Computed values

TaCr5 (Cmmm) | SevenNet-l3i5 (machine-learned potential) | energy of formation: 0.06 eV per atom
trigonal ZnSb4Te7 (P-3m1, no. 164) | PET-OMat-S (machine-learned potential) (remark: doubtful: it includes the strain energy of another functional's geometry) | energy of formation: -0.14 eV per atom
rhombohedral lead zinc tin telluride (Pb2ZnSnTe4) (R3m, no. 160) | hybrid DFT (HSE06) (remark: doubtful: it includes the strain energy of another functional's geometry) | energy of formation: -0.34 eV per atom
orthorhombic magnesium iridium germanide (MgIr2Ge2) (Pmmn, no. 59) | PET-MAD-S 1.6 (machine-learned potential) | energy of formation: -0.36 eV per atom
Ti4CuAl (P4/mmm) | DFT (LDA) (remark: doubtful: it includes the strain energy of another functional's geometry) | energy of formation: -0.17 eV per atom
monoclinic lead tin mercury telluride (Pb3Sn2HgTe6) (C2/m, no. 12) | DFT (PBEsol) | energy of formation: -0.27 eV per atom
orthorhombic magnesium mercury zinc telluride (MgHg2Zn2Te5) (C222, no. 21) | PET-OMat-S (machine-learned potential) | energy of formation: -0.42 eV per atom
triclinic C8H6ClN (P-1, no. 2) | PET-OMAD-S+D3(BJ) (machine-learned potential) | energy of formation: 0.01 eV per atom